First-principles data

Compound	Space group	Theory	B_0 [GPa]
Mg3ZnAl2P2N8	P1	PET-OMat-S (machine-learned potential)	163